Calculated properties

compound; functional; interatomic distance from boron to the silicon atom of the leaving ligand in the reactant [angstrom]; Wiberg-Mayer bond order to the leaving group (total); relaxed bond force constant k_relaxed for the bond that dissociates [N/m]; QTAIM charge of the leaving ligand in the reactant [e]; vertical electronic dissociation energy (unrelaxed fragments) [kJ mol⁻¹]
gas-phase reaction B(SiCl3)Cl2 → BCl2 + SiCl3; PBE0-D3(BJ); 2.015; 0.86; 221; 0.51; 357